intermetallic Ti3Nb3Au2 (R32, rhombohedral) by r2SCAN meta-GGA → avg. Im ε_inter for λ from 800 to 2500 nm 66
rubidium strontium neptunium telluride Rb2SrNpTe4 (P2/m, monoclinic) by r2SCAN+rVV10 → energy separation to the next valence band of the same spin 0.13 eV
Cs2PbBr2F2 (I4/mmm, tetragonal) by r2SCAN+rVV10 → minimum Pb–F interatomic distance 2.46 Å, minimum Pb–Br interatomic distance 3.02 Å, minimum Cs–F interatomic distance 3.29 Å
Ba2Eu2Sb2O (I4/mmm, tetragonal) by r2SCAN+rVV10 → solar absorptance αs (opaque) 71 %, T_vis of a 10 nm film 50 %, energy width ΔE of the hyperbolic window 0.00 eV, avg. Im ε_inter for λ from 800 to 2500 nm 5.7
PtSe2Br6 (P-1, triclinic) by r2SCAN+rVV10 → hole effective mass mh* at 14° to the [1−10] axis 0.58 m0, hole effective mass mh* at 7° to the [110] axis 7.8 m0, hole effective mass at 7° from the normal to the ab plane 29 m0
C16H12N6O2 (P2_1/c, monoclinic) by r2SCAN+rVV10 → average Bader charge of C 0.42 e, average Bader charge of H 0.09 e, average Bader charge of O -0.80 e, average Bader charge of N -1.04 e
CaPS4 (P-1, triclinic) by r2SCAN+rVV10 → main component Vzz of the EFG tensor at Ca 1.70 ×10²¹ V/m², (Vxx − Vyy)/Vzz at the Ca site 0.84, magnitude of CQ(Ca) 1.68 MHz, highest Ca NQR frequency 0.332 MHz, main component Vzz of the EFG tensor at P 4.98 ×10²¹ V/m², (Vxx − Vyy)/Vzz at the P site 0.38
Ti2CrGe6 (C222) by r2SCAN meta-GGA → 4p orbital population per Ge atom (occupied states) 2.7, mean energy of the filled germanium 4p states measured from the Fermi level -3.96 eV
yttrium tin germanide YSnGe2 (P4/mmm, tetragonal) by r2SCAN meta-GGA → cell volume per atom 22 Å^3/atom
cesium europium tantalum sulfide CsEuTaS4 (P2_1/m, monoclinic) by r2SCAN+U → average on-site plus induced spin moment μs per Eu 6.97 μ_B
sodium lead hafnium telluride Na2PbHfTe4 (P2/m, monoclinic) by r2SCAN + SOC → energy separation of the spin-split valence bands 0.00 meV, coefficient α of the SOC-induced valence-band spin splitting 0.00 eV Å, CB spin splitting 0.00 meV, spin-splitting strength α in the conduction band 0.00 eV Å
CrSnTe3 (P21/m) by r2SCAN+rVV10 → average Bader charge of Cr 0.99 e, average Bader charge of Sn 0.72 e, average Bader charge of Te -0.57 e
SrY5 (Amm2) by r2SCAN meta-GGA → plasma energy ħω_p 2.08 eV, vF,rms 2.52 ×10⁵ m/s, bulk resistivity × electron mean free path 31.4 ×10⁻¹⁶ Ω m², ħω_p,min 1.39 eV, largest principal value of ωp 2.60 eV, ρλ product along the best axis 23.8 ×10⁻¹⁶ Ω m²
C22H16N2O12 (P-1) by r2SCAN+rVV10 → electron effective mass at 13° from [1−11] 1.8 m0, effective mass of electrons at an angle of 12° to the crystallographic b axis 3.3 m0, electron effective mass at 27° from [11−1] 7.7 m0
Mg14CoZn (Amm2) by r2SCAN meta-GGA → B0 42 GPa
MgNi5B2 (Immm) by r2SCAN meta-GGA → absorptive part of the interband relative permittivity at 3 eV 12, absorptive part of the interband relative permittivity at 5 eV 6.7
C10H18CuN6S2 (P-1) by r2SCAN+rVV10 → Nv at 300 K 9.3e+20 cm⁻³, energy separation to the next valence band of the same spin 0.00 eV, energy separation between the spin-up and spin-down valence-band maxima 0.11 eV
intermetallic Zr2Pt9Cu (P4/mmm, tetragonal) by r2SCAN meta-GGA → real part of the relative permittivity at 633 nm 5.2, ε2 at 633 nm 38
intermetallic Y2Ni2Ir (C2/c, monoclinic) by r2SCAN meta-GGA → CIE 1976 lightness 80, CIELAB a* (+ red, − green) -1, CIELAB b* (+ yellow, − blue) 2, chroma C* 2
cesium hafnium fluoride Cs2HfF6 (P-3m1, trigonal) by r2SCAN meta-GGA → r²SCAN energy gap without spin-orbit interaction 8.27 eV
Ba6Sr2Ca (P21/m) by r2SCAN meta-GGA → formation energy from the elements 0.0 eV atom⁻¹
rubidium protactinium neptunium sulfide Rb4PaNp3S8 (R-3m, rhombohedral) by r2SCAN+rVV10 → density of electronic states at εF 0.29 per eV per atom
intermetallic PdAgZn6 (P-6m2, hexagonal) by r2SCAN meta-GGA → energy width ΔE of the hyperbolic window 0.00 eV, avg. Im ε_inter for λ from 800 to 2500 nm 19
strontium gold zinc germanide SrAu2ZnGe (Imm2, orthorhombic) by r2SCAN meta-GGA → Sr 4d projected DOS at the Fermi level (states/eV per Sr atom) 0.46, Au 5d projected DOS at the Fermi level (states/eV per Au atom) 0.094, Zn 3d projected DOS at the Fermi level (states/eV per Zn atom) 0.009, Ge 4s projected DOS at the Fermi level (states/eV per Ge atom) 0.041, Ge 4p projected DOS at the Fermi level (states/eV per Ge atom) 0.57
intermetallic MoNiPt14 (P4/mmm, tetragonal) by r2SCAN meta-GGA → formation energy from the elements -0.1 eV atom⁻¹
intermetallic Zr6RuIr (I4/mmm, tetragonal) by r2SCAN meta-GGA → shear elastic modulus 52.5 GPa, E-modulus 138 GPa, Poisson ratio 0.32, calculated density 8.64 g/cc, bulk modulus under hydrostatic loading 124 GPa, universal elastic anisotropy (AU) 0.28
Rb2Ga4O7 (P-31m) by HSE06 hybrid DFT → computed band gap 4.7 eV
Mg8NiAg2 (C2/m) by r2SCAN meta-GGA → worst-axis resistivity scaling figure of merit ρ0 × λ 16.0 ×10⁻¹⁶ Ω m²
cesium silver scandium selenide CsAg2Sc3Se6 (C2/m, monoclinic) by r2SCAN+rVV10 → cell volume per atom 26 Å^3/atom
TiTaWRu (P4mm) by r2SCAN meta-GGA → N(EF) including spin-orbit coupling 0.54 per eV per atom, cohesive energy per atom with spin-orbit coupling (SOC) 6.84 eV atom⁻¹
intermetallic TiMoZn2 (P4/mmm, tetragonal) by r2SCAN meta-GGA → main component Vzz of the EFG tensor at Ti 3.35 ×10²¹ V/m², (Vxx − Vyy)/Vzz at the Ti site 0.00, magnitude of CQ(Ti) 20.0 MHz, highest Ti NQR frequency 4.29 MHz, main component Vzz of the EFG tensor at Mo -0.66 ×10²¹ V/m², (Vxx − Vyy)/Vzz at the Mo site 0.00
intermetallic Gd3Ru (Pnma, orthorhombic) by r2SCAN meta-GGA → Gd 5d projected DOS at the Fermi level (states/eV per Gd atom) 0.74, Gd 4f projected DOS at the Fermi level (states/eV per Gd atom) 0.025, Ru 4d projected DOS at the Fermi level (states/eV per Ru atom) 0.39